formula; space group; method; result
orthorhombic K5MnCl8; Cmmm; r²SCAN+U+rVV10; "occupation n_3p per K atom 6.0; barycentre of the filled part of the K 3p band referenced to the valence band edge E_v -11.55 eV; occupation n_3d per Mn atom 5.0; barycentre of the filled part of the Mn 3d band referenced to the valence band edge E_v -3.65 eV; occupation n_3p per Cl atom 5.7; barycentre of the filled part of the Cl 3p band referenced to the valence band edge E_v -1.43 eV"
orthorhombic RaPb3Se4; Cmmm; r²SCAN+rVV10; "occupation n_6s per Pb atom 2.0; barycentre of the filled part of the Pb 6s band referenced to the valence band edge E_v -7.19 eV; occupation n_6p per Pb atom 1.6; occupation n_4p per Se atom 4.8; barycentre of the filled part of the Se 4p band referenced to the valence band edge E_v -1.78 eV"
monoclinic La4Rh2Ag; Cc; r²SCAN; "occupation n_5d per La atom 2.2; E_F-referenced center of mass of the occupied La 5d partial DOS -1.86 eV; occupation n_4f per La atom 0.2; E_F-referenced center of mass of the occupied La 4f partial DOS -1.93 eV; occupation n_4d per Rh atom 8.3; E_F-referenced center of mass of the occupied Rh 4d partial DOS -2.55 eV"
orthorhombic KMnIn2Cl5; Cmc2_1; r²SCAN+U+rVV10; "occupation n_3p per K atom 6.0; barycentre of the filled part of the K 3p band referenced to the valence band edge E_v -12.80 eV; occupation n_3d per Mn atom 5.2; barycentre of the filled part of the Mn 3d band referenced to the valence band edge E_v -3.68 eV; occupation n_5s per In atom 1.9; barycentre of the filled part of the In 5s band referenced to the valence band edge E_v -2.16 eV"
rhombohedral LaPd4CuSb2; R-3m; r²SCAN; "occupation n_5d per La atom 2.0; E_F-referenced center of mass of the occupied La 5d partial DOS -2.20 eV; occupation n_4f per La atom 0.2; E_F-referenced center of mass of the occupied La 4f partial DOS -1.79 eV; occupation n_4d per Pd atom 9.4; E_F-referenced center of mass of the occupied Pd 4d partial DOS -3.20 eV"
monoclinic RaP3; C2/m; r²SCAN+rVV10; "occupation n_3p per P atom 3.8; barycentre of the filled part of the P 3p band referenced to the valence band edge E_v -3.27 eV"
C10H12Cl4MnN2; P-1; r²SCAN+rVV10; "occupation n_2p per C atom 2.6; barycentre of the filled part of the C 2p band referenced to the valence band edge E_v -5.50 eV; occupation n_3p per Cl atom 5.7; barycentre of the filled part of the Cl 3p band referenced to the valence band edge E_v -2.17 eV"
Ag3RhF6; Fmmm; r²SCAN; "occupation n_4d per Ag atom 9.9; barycentre of the filled part of the Ag 4d band referenced to the valence band edge E_v -2.01 eV; occupation n_4d per Rh atom 7.1; barycentre of the filled part of the Rh 4d band referenced to the valence band edge E_v -1.98 eV; occupation n_2p per F atom 5.6; barycentre of the filled part of the F 2p band referenced to the valence band edge E_v -4.88 eV"
Cd(OH)Cl; P63mc; r²SCAN+rVV10; "occupation n_3p per Cl atom 5.7; barycentre of the filled part of the Cl 3p band referenced to the valence band edge E_v -1.43 eV"
orthorhombic Ti6Nb5Pd; Immm; r²SCAN; "occupation n_3d per Ti atom 2.8; E_F-referenced center of mass of the occupied Ti 3d partial DOS -1.30 eV; occupation n_4d per Nb atom 4.5; E_F-referenced center of mass of the occupied Nb 4d partial DOS -1.55 eV; occupation n_4d per Pd atom 9.1; E_F-referenced center of mass of the occupied Pd 4d partial DOS -3.93 eV"
triclinic K6InBi3; P-1; r²SCAN+rVV10; "occupation n_3p per K atom 6.0; barycentre of the filled part of the K 3p band referenced to the valence band edge E_v -14.72 eV; occupation n_5s per In atom 1.3; barycentre of the filled part of the In 5s band referenced to the valence band edge E_v -4.78 eV; occupation n_5p per In atom 1.9; occupation n_6s per Bi atom 1.8"
orthorhombic Sr3AgAl4; Pmmn; r²SCAN; "occupation n_4d per Ag atom 9.8; E_F-referenced center of mass of the occupied Ag 4d partial DOS -5.43 eV; occupation n_3p per Al atom 2.7; E_F-referenced center of mass of the occupied Al 3p partial DOS -1.93 eV"
monoclinic Ba5RhPd; C2/c; r²SCAN; "occupation n_5p per Ba atom 6.0; E_F-referenced center of mass of the occupied Ba 5p partial DOS -14.20 eV; occupation n_4d per Rh atom 9.1; E_F-referenced center of mass of the occupied Rh 4d partial DOS -1.90 eV; occupation n_4d per Pd atom 9.7; E_F-referenced center of mass of the occupied Pd 4d partial DOS -2.60 eV"
Mg2Zn2In3; Cmmm; r²SCAN; "occupation n_3d per Zn atom 10; E_F-referenced center of mass of the occupied Zn 3d partial DOS -7.84 eV; occupation n_5s per In atom 1.3; E_F-referenced center of mass of the occupied In 5s partial DOS -5.18 eV; occupation n_5p per In atom 2.3; E_F-referenced center of mass of the occupied In 5p partial DOS -3.48 eV"
Ag5Zn3; Cmmm; r²SCAN; "occupation n_4d per Ag atom 9.9; E_F-referenced center of mass of the occupied Ag 4d partial DOS -5.22 eV; occupation n_3d per Zn atom 10; E_F-referenced center of mass of the occupied Zn 3d partial DOS -7.79 eV"
monoclinic Ag2Ga2SeS3; C2; r²SCAN; "occupation n_4d per Ag atom 9.8; barycentre of the filled part of the Ag 4d band referenced to the valence band edge E_v -2.98 eV; occupation n_4s per Ga atom 1.0; barycentre of the filled part of the Ga 4s band referenced to the valence band edge E_v -7.95 eV; occupation n_4p per Ga atom 1.7; occupation n_4p per Se atom 4.6"
monoclinic PtZn5; C2/m; r²SCAN; "occupation n_5d per Pt atom 9.4; E_F-referenced center of mass of the occupied Pt 5d partial DOS -3.80 eV; occupation n_3d per Zn atom 10; E_F-referenced center of mass of the occupied Zn 3d partial DOS -7.93 eV"
rhombohedral PaHTeBr; R3m; r²SCAN+rVV10; "occupation n_5s per Te atom 1.7; E_F-referenced center of mass of the occupied Te 5s partial DOS -11.08 eV; occupation n_5p per Te atom 4.1; E_F-referenced center of mass of the occupied Te 5p partial DOS -2.55 eV; occupation n_4p per Br atom 5.1; E_F-referenced center of mass of the occupied Br 4p partial DOS -5.16 eV"
C12H15N5O5; P-1; r²SCAN+rVV10; "occupation n_2p per N atom 3.0; barycentre of the filled part of the N 2p band referenced to the valence band edge E_v -5.73 eV"
tetragonal Ba2AgIn3Sn4; P-4m2; r²SCAN; "occupation n_5p per Ba atom 6.0; E_F-referenced center of mass of the occupied Ba 5p partial DOS -14.51 eV; occupation n_4d per Ag atom 9.9; E_F-referenced center of mass of the occupied Ag 4d partial DOS -4.77 eV; occupation n_5s per In atom 1.2; E_F-referenced center of mass of the occupied In 5s partial DOS -6.13 eV"
orthorhombic La3Ir2Zn3; Cmcm; r²SCAN; "occupation n_3d per Zn atom 9.9; E_F-referenced center of mass of the occupied Zn 3d partial DOS -7.26 eV"
SrPd4CuSn2; R-3m; r²SCAN; "occupation n_4d per Pd atom 9.4; E_F-referenced center of mass of the occupied Pd 4d partial DOS -3.21 eV; occupation n_3d per Cu atom 9.8; E_F-referenced center of mass of the occupied Cu 3d partial DOS -2.45 eV; occupation n_5s per Sn atom 1.4; E_F-referenced center of mass of the occupied Sn 5s partial DOS -7.98 eV"
orthorhombic La2AuAlTe5; Cmc2_1; r²SCAN+rVV10; "occupation n_5s per Te atom 1.7; barycentre of the filled part of the Te 5s band referenced to the valence band edge E_v -11.20 eV; occupation n_5p per Te atom 4.4; barycentre of the filled part of the Te 5p band referenced to the valence band edge E_v -2.63 eV"
tetragonal CaScPt2Al; I-4m2; r²SCAN; "occupation n_3d per Sc atom 1.9; E_F-referenced center of mass of the occupied Sc 3d partial DOS -2.81 eV; occupation n_5d per Pt atom 9.1; E_F-referenced center of mass of the occupied Pt 5d partial DOS -3.78 eV; occupation n_3p per Al atom 2.4; E_F-referenced center of mass of the occupied Al 3p partial DOS -3.25 eV"
orthorhombic Sr2LaSnSe5; Cmc2_1; r²SCAN+rVV10; "occupation n_4p per Se atom 4.9; E_F-referenced center of mass of the occupied Se 4p partial DOS -3.16 eV"
monoclinic Sc3RuGa3; C2/m; r²SCAN; "occupation n_3d per Sc atom 1.7; E_F-referenced center of mass of the occupied Sc 3d partial DOS -1.68 eV; occupation n_4d per Ru atom 7.5; E_F-referenced center of mass of the occupied Ru 4d partial DOS -2.16 eV; occupation n_4s per Ga atom 1.2; E_F-referenced center of mass of the occupied Ga 4s partial DOS -6.60 eV"
tetragonal InP; P4_2/mnm; r²SCAN+rVV10; "occupation n_5s per In atom 1.0; barycentre of the filled part of the In 5s band referenced to the valence band edge E_v -5.95 eV; occupation n_5p per In atom 1.7; occupation n_3p per P atom 3.9; barycentre of the filled part of the P 3p band referenced to the valence band edge E_v -2.46 eV"
Sr2Ir2Ga; C2/c; r²SCAN; "occupation n_5d per Ir atom 8.4; E_F-referenced center of mass of the occupied Ir 5d partial DOS -2.06 eV; occupation n_4s per Ga atom 1.4; E_F-referenced center of mass of the occupied Ga 4s partial DOS -6.40 eV; occupation n_4p per Ga atom 2.4; E_F-referenced center of mass of the occupied Ga 4p partial DOS -2.69 eV"
orthorhombic CaAu10Sn; Pmmm; r²SCAN; "occupation n_5d per Au atom 9.8; E_F-referenced center of mass of the occupied Au 5d partial DOS -4.44 eV; occupation n_5s per Sn atom 1.9; E_F-referenced center of mass of the occupied Sn 5s partial DOS -6.61 eV; occupation n_5p per Sn atom 2.4; E_F-referenced center of mass of the occupied Sn 5p partial DOS -2.97 eV"
monoclinic C12H22BN; P2_1; r²SCAN+rVV10; "occupation n_2p per C atom 3.0; barycentre of the filled part of the C 2p band referenced to the valence band edge E_v -3.59 eV; occupation n_1s per H atom 0.8; barycentre of the filled part of the H 1s band referenced to the valence band edge E_v -3.76 eV; occupation n_2p per B atom 2.5; barycentre of the filled part of the B 2p band referenced to the valence band edge E_v -0.77 eV"
orthorhombic Tl2AgPbBr5; Cmc2_1; r²SCAN+rVV10; "occupation n_6s per Tl atom 2.0; barycentre of the filled part of the Tl 6s band referenced to the valence band edge E_v -3.61 eV; occupation n_6p per Tl atom 0.8; occupation n_4d per Ag atom 9.9; barycentre of the filled part of the Ag 4d band referenced to the valence band edge E_v -2.05 eV; occupation n_6s per Pb atom 2.0"
trigonal Ti2Co4Ga3; P-3m1; r²SCAN; "occupation n_3d per Ti atom 3.0; E_F-referenced center of mass of the occupied Ti 3d partial DOS -2.47 eV; occupation n_3d per Co atom 7.8; E_F-referenced center of mass of the occupied Co 3d partial DOS -2.56 eV; occupation n_4s per Ga atom 1.1; E_F-referenced center of mass of the occupied Ga 4s partial DOS -7.86 eV"